Simulation summary

Formula; Space group; Method; Remark; Result
K2MnHgCl6; P-1; r²SCAN; "not the ground state; doubtful"; hole effective mass mh* harmonically averaged over directions 0.738 mₑ
K2LiAg3V2O8; P-4; TASK; doubtful; hole effective mass mh* harmonically averaged over directions 1.972 mₑ
KGeF2I; P21/m, no. 11; GGA-PBEsol; doubtful; "hole effective mass mh* harmonically averaged over directions 0.455 mₑ; ν_VRH 0.299; S-wave velocity of the polycrystalline material 1.241 km/s; ΘD (elastic) 136.9 K"
BaSrCaPbSe4; P2/m; HLE17; doubtful; hole effective mass mh* harmonically averaged over directions 0.649 mₑ
Nb4NaK3O12; Im-3m, no. 229; r²SCAN; doubtful; hole effective mass mh* harmonically averaged over directions 1.499 mₑ
NbV3O10; Pm; rVV10; -; "hole effective mass mh* harmonically averaged over directions 2.154 mₑ; isotropic shear modulus μ (Hill approximation) 40.63 GPa; Young's modulus (Voigt–Reuss–Hill average) 107.2 GPa; max. Γ phonon freq. (computed cell) 965.6 1/cm; ν_VRH 0.319; longitudinal acoustic velocity (polycrystalline average) 6.441 km/s"
Au2N4TeSe; P1, no. 1; rev-vdW-DF2; -; "hole effective mass mh* harmonically averaged over directions 1.800 mₑ; isotropic shear modulus μ (Hill approximation) 3.56 GPa; Young's modulus (Voigt–Reuss–Hill average) 9.38 GPa; max. Γ phonon freq. (computed cell) 2412 1/cm; enthalpy of mixing ΔH_mix from the P-1 end members AuN2Te and AuN2Se 1.139 meV per atom; ν_VRH 0.318"
Cs4Te3Se3; P1, no. 1; r²SCAN; -; "hole effective mass mh* harmonically averaged over directions 1.661 mₑ; enthalpy of mixing ΔH_mix from the Cmc21 end members Cs2Te3 and Cs2Se3 -34.76 meV per atom"
PbMg2Se2Te; Cmc21, no. 36; GLLB-SC; -; hole effective mass mh* harmonically averaged over directions 1.357 mₑ
ZrSi3S8; P-3m1; rVV10; doubtful: the gap is so narrow that the bands may be inverted; hole effective mass mh* harmonically averaged over directions 0.375 mₑ
ZnCdY2As2O2; P-4m2, no. 115; r²SCAN; -; hole effective mass mh* harmonically averaged over directions 0.386 mₑ
In2SSe2; C2/m, no. 12; LDA; -; hole effective mass mh* harmonically averaged over directions 0.722 mₑ
Mo2O2ICl7; P1, no. 1; rev-vdW-DF2; doubtful; hole effective mass mh* harmonically averaged over directions 2.226 mₑ
Hg2Zn2BeTe5; P1, no. 1; r²SCAN; -; "hole effective mass mh* harmonically averaged over directions 0.235 mₑ; enthalpy of mixing ΔH_mix from the I-4 end members BeZn4Te5 and BeHg4Te5 4.808 meV per atom"
Zn2Si2PSb3; C2, no. 5; PBEsol+D3(BJ); -; hole effective mass mh* harmonically averaged over directions 0.144 mₑ
TiMg2SiN4; Pmn21, no. 31; HSE; -; hole effective mass mh* harmonically averaged over directions 1.239 mₑ